Computed values

1. thermal ALD of Mo on Mo(110) using Cp2MoH2 followed by (CH₃)₂NNH₂, doses: 10 Pa for 2 s then 100 Pa for 10 s, with 5 s purges: a mean-field microkinetic model on r2SCAN+rVV10//rev-vdW-DF2 (worse than guessing on published processes) (remark: this model missed its lab check; the model has no sink for the precursor's carbon, so any that stays limits growth; no growth of Mo, with solid C favoured; that may be false, as this functional puts deposition too far uphill) net per-cycle Mo growth at 100 °C 0.00 atoms/nm², net per-cycle Mo growth at 200 °C 0.00 atoms/nm², net per-cycle Mo growth at 300 °C 0.00 atoms/nm², net per-cycle Mo growth at 400 °C 0.00 atoms/nm²
2. thermally activated (plasma-free) ALD of MoSi₂ on tetragonal MoSi₂(112) with Si termination, half-cycles in the order MoCl₅, SiH₂I₂, doses: 10 Pa for 2 s then 100 Pa for 10 s, with 5 s purges: a mean-field microkinetic model on rev-vdW-DF2 (worse than guessing on published processes) (remark: this model missed its lab check; some by-products' volatility is assumed; saturation is unsure, as dense layers rebuild the surface; no growth of MoSi2, with solid MoCl2 favoured; that may be false, as this functional puts deposition too far uphill; not yet steady) net per-cycle Mo growth at 100 °C 0.00 atoms/nm², net per-cycle Si growth at 100 °C -0.013 atoms/nm²